Simulation summary

crystal & system & theory & remark & result \\
\hline
α-cristobalite SiO$_2$(101) surface with 4.9 Si-CH$_3$ groups per nm² & surface Si atom (bonded to 3 O, and to Cl of the adsorbate; 2.3 Å below the adsorbate-free surface's top heavy atom) beside reacted Cl2 (split into CH3Cl (with CH3 from the slab, with no bond to the surface) and Cl (on Si)), coverage 0.61 per nm² & r2SCAN ΔSCF on r2SCAN+rVV10 geometries & its lab check passed, but had no case like this; other products may be lower & Si 2p3/2 core-electron binding energy (CEBE) from the adsorbate-free substrate's vacuum level on a scale anchored to one measured line 107.97 eV; XPS chemical shift of Si 2p3/2 from the substrate component 0.50 eV; initial-state Si 2p3/2 chemical shift referenced to the substrate signal 0.60 eV; final-state (screening) contribution to the Si 2p3/2 binding energy shift from the substrate line -0.10 eV \\
p(2×2) asymmetric-dimer reconstruction of clean Si(100) & Si atom (in C4H13N2Si; bonded to H and 2 N, and to Si of the surface) of reacted SiH(NMe2)3 (split into C4H13N2Si (on Si) and C2H6N (on Si)), coverage 0.85 per nm² & HSE06 ΔSCF on r2SCAN+rVV10 geometries & its lab check passed, but had no case like this; other products may be lower & Si 2p3/2 core-electron binding energy (CEBE) from the adsorbate-free substrate's vacuum level on a scale anchored to one measured line 106.29 eV; XPS chemical shift of Si 2p3/2 from the substrate component 2.00 eV \\
clean (010) face of orthorhombic NiSi (Pnma, shortest axis b) & surface Si atom (bonded to 4 Ni and Si, and to O of the adsorbate; 0.1 Å above the adsorbate-free surface's top heavy atom) beside intact adsorbed acetone, coverage 0.89 per nm² & PBEsol ΔSCF on r2SCAN+rVV10 geometries & its lab check passed, but had no case like this; the thin slab distorts; the surface is metastable, as it has a lower form & Fermi-referenced Si 2p3/2 XPS binding energy calibrated to a single measured peak 99.92 eV; XPS chemical shift of Si 2p3/2 from the substrate component 0.16 eV \\